Calculated properties

## Sr2GaNbO6 (space group I4/m)
HSE06 hybrid DFT results
enthalpy of formation: -2.79 eV per atom